DFT results

Formula & Space group & Functional & Result \\
\hline
Ag$_{2}$InLa$_{6}$ & Immm & r2SCAN & mean Bader basin volume (La) 31.4 Å³; mean Bader basin volume (Ag) 30.9 Å³; mean Bader basin volume (In) 42.5 Å³ \\
Ba$_{3}$N$_{8}$O$_{6}$P$_{6}$ & P$\bar{3}$ & r2SCAN & mean Bader basin volume (Ba) 23.7 Å³; mean Bader basin volume (P) 3.2 Å³; mean Bader basin volume (O) 15.2 Å³; mean Bader basin volume (N) 15.0 Å³ \\